First-principles data

According to DFT-r2SCAN, Au migration by the vacancy mechanism in IrAl (Pm-3m) (on Ir's site, paired with a vacancy of Ir) (remark: not checked against measurements; the ideal crystal is unstable in this method; an upper bound; activation energies built on it missed their lab check) has a 3D migration barrier of 4.66 eV and an energy of the highest solute–vacancy exchange transition state above the lowest-energy solute–vacancy pair of 2.48 eV.